{"compound": "Ti8CN7", "space_group": "Fm-3m, #225", "system": "at a temperature of 600 K", "method": "r²SCAN", "100 × F_cubic/F_harmonic at classical thermal displacements": 18, "four-phonon share of heat-carrying phonon scattering in per cent": 16}